First-principles data

[PBEsol] orthorhombic Na2AgCl3 (0 0 1) in Immm, 11.7 Å film: surface energy = 0.31 J/m²
[r2SCAN] orthorhombic AgZn4 (0 0 1) in Immm, 13.6 Å film: density of states within about 0.2 eV of the Fermi level = 0.286 states/eV per atom
[r²SCAN+SOC] In2Au2Sn in P-3m1, Cu substituting for Au, 1 in 12: density of states within about 0.4 eV of the Fermi level = 0.405 states/eV per atom
[HSE06] Ga6AlAs7 in C2, neutral Al-on-Ga antisite (site 2 of 3), 56-atom cell: calculated widest gap near the Fermi level = 1.617 eV, calculated gap between filled and empty levels = 1.617 eV
[PBEsol] tetragonal europium(III) oxybromide in P4/nmm: lattice constant a = 3.878 Å, lattice constant c = 8.113 Å, density = 6.745 g/cm³, mean distance to the nearest neighbour = 2.570 Å, shortest distance between two atoms = 2.273 Å [experiment: a = 3.908, c = 7.973 Å, density 6.67 g/cm³]
[BEEF-vdW] tetragonal Hf2Cu2Ga in P4/mbm: density of states within about 0.4 eV of the Fermi level = 0.649 states/eV per atom
[LDA] Th3P4-type U3Sb4, Ta-for-U substitution, 1 in 12 (remark: doubtful: the moment doesn't fit the electron count, so bands are partly filled on this k-mesh): net spin moment of the cell = 22.5 μB, largest spin moment on one atom = 1.889 μB
[r²SCAN+SOC] face-centered cubic elemental ruthenium: density of states within about 0.2 eV of the Fermi level = 1.028 states/eV per atom, mean Fermi velocity = 6.970 10⁵ m/s
[rVV10] orthorhombic ordered Ge0.5Sn0.5Se0.75Te0.25 in Amm2: formation energy = -0.26 eV per atom
[PBEsol] Y2OBr2, neutral O vacancy in a sheet, 20-atom cell (remark: doubtful): work function = 4.35 eV
[PBEsol] trigonal TiTaW (11-20) in P3m1, 11.3 Å film: density of states within about 0.2 eV of the Fermi level = 1.178 states/eV per atom
[r2SCAN] Ca2LaYAg2Te6 in C2/m: hole mass (harmonic mean over directions) = 0.505 m_e, shear modulus (Hill average) = 18.43 GPa, Young's modulus (Hill average) = 47.57 GPa, energy of mixing from CaLaAgTe3 and CaYAgTe3 in the Cmcm structure = -2.099 meV/atom, Poisson's ratio (Hill average) = 0.291, longitudinal speed of sound in a polycrystal = 3.297 km/s